optB88-vdW predicts that the (100) surface of Pt$_{7}$Si$_{2}$Zr (I4/mmm) (film thickness 7.9 Å) (remark: doubtful: it includes the strain energy of another functional's geometry) has a γ$_{surf}$ of 2.08 J m⁻². DFT (r2SCAN) gives Ge$_{2}$HfRu$_{3}$SiZr$_{2}$ (Amm2) a heat of formation of -0.93 eV/atom.